BaTa2O6 [Fm-3m] was studied in r2SCAN meta-GGA, where its bulk modulus B0 equals 216 GPa.
Within r2SCAN meta-GGA, intermetallic BaSn2Bi2 [R-3m] is found to have a magnetization M of 0.00 μ_B/atom.
ordered CsGe0.5Si0.5 [I-4c2] was studied in r2SCAN meta-GGA, where its bulk modulus B0 equals 15 GPa.
Within HSE06+D3, Sb2O7Se2 [Imm2] is found to have a volume of 18.4 Å3/atom.
Within r2SCAN meta-GGA, magnesium zirconium aluminum carbide (MgZr6Al3C8) [Pm] is found to have a volume of 12.5 Å3/atom.
Within r2SCAN meta-GGA, SiAsTe3 [R3m] is found to have a theoretical density of 5.75 g/cc, a formation energy with respect to competing phases of 136 meV atom⁻¹, a cohesive energy of 2.80 eV atom⁻¹ and a density of states at the Fermi energy of 0.47 per eV per atom.
Within r2SCAN meta-GGA, B22P3S4 [R-3m] is found to have a volume of 10.4 Å3/atom.
Within r2SCAN meta-GGA, zirconium nickel aluminum nitride (Zr3NiAl2N) [Fd-3m] is found to have a theoretical density of 6.12 g/cc, a formation energy with respect to competing phases of -50 meV atom⁻¹, a cohesive energy of 5.87 eV atom⁻¹ and a density of states at the Fermi energy of 0.27 per eV per atom.
Within r2SCAN+rVV10, BaNiP2O7 (barium nickel pyrophosphate) [Pnma] is found to have a bulk modulus B0 of 45 GPa.
copper gallium aluminum fluoride (CuGaAlF7) [P-1] was studied in r2SCAN+D4, where its volume equals 12.0 Å3/atom.
MoGeSi [P3_212] was studied in r2SCAN meta-GGA, where its shear modulus μ equals 140 GPa and its elastic modulus (E) equals 340 GPa.
Within r2SCAN meta-GGA, intermetallic HfZr2TiPt4 [Pm] is found to have an E_f of -1.13 eV atom⁻¹.
Pb2LuTaO6 [R3] was studied in r2SCAN meta-GGA, where its magnetization M equals 0.00 μ_B/atom.
Mg6B11N2 [R-3m] was studied in r2SCAN meta-GGA, where its bulk modulus B0 equals 128 GPa.
rock-salt NbC [Fm-3m] was studied in G0W0@r2SCAN, where its hot-electron lifetime at 2 eV (G0W0) equals 7.8 fs, its G0W0 electron inelastic mean free path at 2 eV equals 4.6 nm, its G0W0 electron inelastic mean free path at 5 eV equals 2.4 nm, its τh at 2 eV (G₀W₀) equals 13.3 fs and its hole IMFP at 2 eV (G0W0) equals 9.1 nm.
Within isotropic Eliashberg theory in r2SCAN, Tc5Si3 [I4/mcm] (spin-orbit: if heavy) is found to have an isotropic Eliashberg Tc of 11.5 K.